When AgPtIrO6 [P-31c, No. 163] (at 300 K) is calculated with DFT-r2SCAN, the median phonon group velocity (heat-carrying modes, κ_max direction) is 2.0 km/s and the median τph (heat carriers, highest-κ direction) is 16 ps.
We ran DFT-r2SCAN on SrZn2F6 [P-31m] and found that its strontium phonon band centre is 135 cm^-1, its zinc phonon band centre is 193 cm^-1 and its fluorine phonon band centre is 269 cm^-1.
When AlCmO3 [R-3c, No. 167] (at 300 K) is calculated with DFT-r2SCAN, the lattice contribution to the thermal conductivity is 6.9 W/m-K, the isotopically pure lattice thermal conductivity is 6.9 W/m-K, the lattice thermal conductivity of a polycrystal with 100 nm grains is 5.5 W/m-K, the lattice heat diffusivity is 2.4 mm²/s, the CV is 2.93 MJ/(m³ K) and the heat-capacity-weighted phonon–phonon linewidth in per cent of frequency is 2.3.
When MgNiP2O7 [C2, No. 5] is calculated with r²SCAN+U, the volume is 10.6 Å^3/atom.
When AsTeSe2 [P1, No. 1] is calculated with r²SCAN with spin–orbit coupling (remark: The undoped crystal's own electrons and holes change the coefficient by 10 μV/K or more up to 10¹⁸ per cm³ at 900 K, and the second set's often at heavier doping and lower temperature too. Those values hang on the gap, and on giving electrons and holes the same relaxation time. r2SCAN usually makes a gap too narrow. HSE06 gives these bands a gap of 1.35 eV), the Seebeck coefficient α at 600 K without doping is -138 μV K⁻¹ and the Seebeck coefficient α at 900 K without doping is -137 μV K⁻¹.
When Fe3Co4Al [P4/mmm, No. 123] is calculated with DFT-r2SCAN, the sum of the elastic compliance constants s11 and s12 at 0 K is 3.09 1/TPa, the elastic compliance S13 at 0 K is -1.44 1/TPa and the elastic compliance S33 at 0 K is 4.62 1/TPa.
When Al2GeTe [I-42d, No. 122] is calculated with r²SCAN+rVV10, the aluminum phonon band centre is 269 cm^-1, the germanium phonon band centre is 170 cm^-1 and the tellurium phonon band centre is 108 cm^-1.
When ordered GeTe0.875Se0.125 [R3m, No. 160] is calculated with r²SCAN and r²SCAN+rVV10, the highest infrared-active longitudinal optical mode frequency is 191 cm^-1.
When CuAu-ordered Ga0.5Al0.5As [P-4m2, No. 115] (at 300 K) is calculated with DFT-r2SCAN, the frequency at 50% cumulative lattice thermal conductivity is 61 cm^-1 and the frequency at 90% cumulative lattice thermal conductivity is 119 cm^-1.
We ran DFT-r2SCAN on Han purple (BaCuSi2O6) [I4/mmm, No. 139] and found that its magnetic moment is 0.00 μ_B/atom.
We ran r²SCAN+rVV10 on Pb2Bi2Se5 [P-3m1, No. 164] and found that its E_hull is 3 meV/atom, its cohesive energy Ec is 3.29 eV/atom, its mass per unit volume is 7.82 g/cm3 and its spin-orbit-corrected formation energy per atom is -0.435 eV/atom.
When C2H6N4O4PRb [Fdd2, No. 43] is calculated with r²SCAN+rVV10, the cv at 298 K is 0.782 J g⁻¹ K⁻¹.